First-principles data

1. ordered MgTe0.5Se0.5 (space group Pmc2_1): MS2 formation energy referenced to the P63mc phases of MgTe and MgSe 13.11 meV atom⁻¹
2. ordered MgTe0.75Se0.25 (space group P6_3mc): PBE0 (remark: doubtful: it includes the strain energy of another functional's geometry) formation energy referenced to the P63mc phases of MgTe and MgSe 9.184 meV atom⁻¹